| formula | case | theory | remark | result |
|---|---|---|---|---|
| amorphous In2O3 | O atom (neighbours In at 2.05 Å (which has 5 O), In at 2.07 Å (5 O), In at 2.09 Å (6 O)), defect-free, quenched sample 6, 1 eV broadening, energy scale calibrated to ZnO's measured peak | r²SCAN with half a core hole | such values missed their lab check; a learned potential made the glass | onset of the O K-edge absorption (where the cross-section reaches 0.25 Mb) 531.35 eV; centroid of the O K-edge absorption (over 528 to 548 eV) 538.69 eV; peak energy of the O K-edge absorption (1st of 3 peaks) 533.6 eV; peak energy of the O K-edge absorption (2nd of 3 peaks) 539.8 eV; peak energy of the O K-edge absorption (3rd of 3 peaks) 545.7 eV |
| AlN | aluminum on the nitrogen site, total magnetic moment 2 μB for q = +2 and 3 μB for q = +1 | DFT-HSE06 | such values missed their lab check | emission width at 0 K (electron capture at charge +2) 0.47 eV; emission width at 0 K (hole capture at charge +1) 0.41 eV |
| amorphous In-Ga-Zn-O (In:Ga:Zn = 1:4:1) | O atom (bonded to 2 In and 2 Ga; 2.65 Å from the defect) at an O vacancy with one H 3.1 Å away (charge -1; as H on metal; the missing O was bonded to 3 Ga; the metals nearest to the vacant site are Ga at 1.6 Å, Ga at 2.3 Å, Ga at 2.6 Å, Ga at 3.0 Å and Zn at 3.2 Å) | HSE06 on r²SCAN geometries | such values missed their lab check; a learned potential made the glass; it may ionize in a larger cell; metals trap two of the electrons, and in HSE06 such forms are almost never as stable as charge +1; includes a lasting rearrangement of the glass | quadrupole coupling C_Q of ¹⁷O 2.74 MHz |
| amorphous Ga-Zn-O with Ga:Zn = 2:1 | Ga atom (neighbours O at 1.87, 1.89 and 1.93 Å; nearest metal Ga at 2.98 Å; 3.31 Å from the defect) with the most spin in its sphere at an O vacancy holding one H (charge 0; as H on metal; the missing O was bonded to 2 Ga and 1 Zn; nearest metals Ga at 1.8 Å, Ga at 1.9 Å, Zn at 3.3 Å, Ga at 3.3 Å and Ga at 3.3 Å) | DFT-r2SCAN | not checked against measurements; a learned potential made the glass; the structure isn't a minimum in HSE06; it may ionize in a larger cell; this method's Ga and In couplings were 30 to 70% too small in two measured radicals; the isotropic part lacks core polarization; this form is never the stable one in HSE06 | isotropic ⁶⁹Ga hyperfine coupling 3154 MHz; principal ⁶⁹Ga hyperfine value (smallest in size) 3091 MHz; principal ⁶⁹Ga hyperfine value (middle in size) 3091 MHz; principal ⁶⁹Ga hyperfine value (largest in size) 3280 MHz |